Simulation summary

At the GGA-PBE level, the (110) surface of rock-salt HfN (space group Fm-3m) (14.5 Å film) shows a specific surface energy of 2.62 J m-2. According to PBE+D3(BJ), an ultrathin sheet of β-InSe (thickness of 2 layers) has an IP of 5.66 eV. According to r²SCAN, the neutral point defect v_{Mo} in ordered W0.5Mo0.5S2 (space group P-6m2) (24-atom host supercell) (remark: doubtful) has a total spin moment m_s of the cell of 1.937 μ_B and a largest single-site spin moment (m_max) of 0.272 μ_B. According to SevenNet-0 (machine-learned potential), LuBiAl2O6 (space group R3) has a polycrystalline shear modulus in the Voigt-Reuss-Hill approximation of 85.48 GPa, an aggregate Young's modulus Y (VRH) of 213.8 GPa, a highest Γ-point phonon frequency of the simulation cell of 712.8 cm-1, a BiAlO3–LuAlO3 mixing energy (R3c endmembers as reference) of 21.66 meV/atom, a ν (Hill average) of 0.250 and a longitudinal sound velocity v_l (polycrystalline) of 5.586 km/s. At the DFT-LDA level, the point defect Se_{Br} in antifluorite OsK2Br6 (1 in every 24 substituted) shows a spin polarization around the Fermi energy of -37.66 %, a total spin moment m_s of the cell of 4.895 μ_B and a largest single-site spin moment (m_max) of 1.349 μ_B. At the GGA-PBEsol level, Ti3WO8 (space group C222) shows a lattice parameter a of 5.441 Å, a cell parameter along the b axis of 9.463 Å, a cell parameter along the c axis of 5.443 Å, a density ρ of 5.397 g/cm^3, an average nearest-neighbor distance ⟨d_NN⟩ of 1.939 Å and an average bond length from Ti to its 6 closest atoms of 1.978 Å. According to GGA-PBEsol, Cd3Hg3Se2STe3 (space group Cm) has an average volume per atom of 30.8 Å³ per atom. According to HSE06@PBE, In2Al2BAs5 (space group Cm) has a theoretical E_g^dir of 1.052 eV. At the GGA-PBE level, the (11-20) face of ordered ZnSe0.4Te0.6 (space group R3m) (film 6.3 angstroms in thickness) (remark: doubtful: it includes the strain energy of another functional's geometry) shows a specific surface energy of 0.24 J m-2. According to non-SCC DFTB+LJ (tight binding), an ultrathin sheet of rhombohedral graphite (C) (space group R-3m) (thickness of 4 layers) (remark: doubtful: it includes the strain energy of another functional's geometry) has a cleavage energy of 0.62 J m-2. At the revPBE level, the (010) face of ordered Hf0.5Ti0.5O2 (space group P21212) (film 10.2 angstroms in thickness) (remark: doubtful: it includes the strain energy of another functional's geometry) shows a specific surface energy of 0.95 J m-2. At the r2SCAN+SOC level, the neutral point defect v_{C} in ordered Ta0.5Nb0.5C (space group R-3m) (28-atom host supercell) shows an average DOS within approximately ±0.4 eV of the Fermi level of 0.347 states/eV per atom. At the AM05 level, a neutral Sn vacancy (next to 1 Ge, 2 Si and 1 Sn) in Sn2GeSi5 (space group Cm) (32-atom cell, from the pure elements) (remark: doubtful: it includes the strain energy of another functional's geometry) shows a formation enthalpy of 2.28 eV. According to HSE06@PBE, the neutral point defect v_{S} (site 3 of 4) in ordered Cd0.6Zn0.4S0.8Se0.2 (space group Cm) (30-atom host supercell) has a theoretical largest gap near E_F of 1.659 eV and a theoretical gap between the highest occupied and lowest unoccupied levels of 1.659 eV. According to PBEsol+D3, ordered Ga0.25Al0.75P0.25As0.75 (space group Pm) (remark: doubtful: it includes the strain energy of another functional's geometry) has an E_f of -0.42 eV/atom. At the r²SCAN level, the neutral point defect v_{Rh} in B20 RhSi (space group P213) (32-atom host supercell, Si-rich regime) (remark: doubtful) shows a formation enthalpy of 0.25 eV.